Crystal, Symmetry, Case, Theory, Remark, Result
the gas-phase reaction Al(N(CH3)2)2(MeCp) → Al(N(CH3)2)2 + MeCp, -, -, r2SCAN-D4//PBE0-D3(BJ), not checked against measurements, reaction enthalpy at 298 K 290.2 kJ/mol
C, Fd-3m, "Cu on C's site, neutral, 3 unpaired electrons", PBEsol (partly with r2SCAN force constants) + T-matrix, "not checked against measurements; leaves out scattering by the defect's spin or reorientation; from a small supercell, whose images affect the defect strongly", resonance frequency for phonon scattering 7.0 THz
interstitial H in amorphous Ga2O3, -, mean over 13 sites with 2 Ga around the site, HSE06 hybrid DFT, a learned potential made the glass; probably too shallow; leaves out levels buried in the valence band, occupied Kohn–Sham level of H with respect to the conduction-band bottom at charge -1 -2.95 eV
gaseous CH2OH, -, name: hydroxymethyl radical, B2GP-PLYP-D3(BJ)//ωB97X-D3(BJ), not checked against measurements, vertical IP 8.04 eV
clean amorphous InGaZnO4 surface, -, "etch step HBr(g) → Br (on 2 Zn) + H (on 1 O) (HBr splitting its H-Br bond, starting over In and O), in-plane supercell area: 1.16 nm2", RPBE//r2SCAN+rVV10, not checked against measurements; one patch of a glass that a learned potential made, ΔE_rxn (separated reactants → product) -1.98 eV
the reaction CH2CH* → C2H2* + H* on Si-terminated TiSi(210) (axes b < c < a), -, -, rev-vdW-DF2, this method missed its lab check, "E_TS − E_IS, with the adsorbed reactant as initial state 0.74 eV"
the gas-phase dissociative ionization e⁻ + TaO(OH) → TaO + OH⁺ + 2 e⁻, -, -, PBE0-D3(BJ)//ωB97X-D3(BJ), not checked against measurements, reaction threshold energy from thermochemistry at 0 K 18.00 eV
gaseous tris(acetylacetonato)indium (In(acac)3), -, "C atom (bonded to O and 2 C; one of 6 alike), isolated molecule", r2SCAN ΔSCF on r2SCAN+rVV10 geometries, "its lab check passed, but lacked some of these elements", C 1s photoelectron peak position on a vacuum-referenced binding-energy scale calibrated with one experimental line 292.23 eV; C 1s binding energy shift relative to C bonded to 4 H in gas-phase CH4 1.39 eV; initial-state contribution to the C 1s core-level shift relative to C bonded to 4 H in gas-phase CH4 2.84 eV; final-state component ΔE_final of the C 1s shift from C bonded to 4 H in CH4 gas -1.45 eV
deprotonation of C2H4N3⁺ to C2H3N3 and H⁺ in aqueous solution, -, "ligand, in any protonation state: 1,2,4-triazole", r2SCAN-D4/SMD//B3LYP-D4 with 12 explicit outer waters, the method's mean absolute error on like measurements is 2.0 log units, acid ionization constant (pK_a) at 25 °C 1.6
gas-phase Al(C2H5)3 + Si2H6 ligand-exchange product complex before dissociation into AlH(C2H5)2 and CH3CH2SiH2SiH3, -, multiplicity = 1, r2SCAN-D4//ωB97X-D3(BJ), not checked against measurements, enthalpy relative to the separated reactants at 298 K -32.9 kJ/mol
TaN, P-6m2, Si migration by the interstitial mechanism, r2SCAN meta-GGA, -, silicon Bader net charge in the minimum-energy state -0.02 e; magnetic moment of Si in the lowest-energy state 0.0 μ_B; relaxation volume Ω_rel of the lowest-energy state 21.1 Å^3; d_min(Si-N) in the lowest-energy configuration 1.78 angstrom
H-elimination step cyclo[CCH(O)CHCHCHCH2]* → cyclo[CCH(O)CHCHCHCH]* + H* on an Rh(211) slab, -, -, rev-vdW-DF2, this method missed its lab check, "E_TS − E_IS, with the adsorbed reactant as initial state 0.76 eV"